First-principles data

| compound | method | remark | Ec − EF at the interface [eV] | EF − Ev at the interface [eV] | observed |
|---|---|---|---|---|---|
| ZrSi2(010) deposited on Cu3VS4(100) | r2SCAN+rVV10 with HSE06 band edges | this method failed a lab check: a barrier's change between two metals on one substrate | 0.59 | 1.41 | - |
| Al(110) deposited on cubic ZnS(110) | r2SCAN+rVV10 with HSE06 band edges | this method failed a lab check: a barrier's change between two metals on one substrate | 1.20 | 2.21 | Al on ZnS: Schottky barrier for electrons = 0.8 eV (300 K, vacuum cleaved, photoresponse) |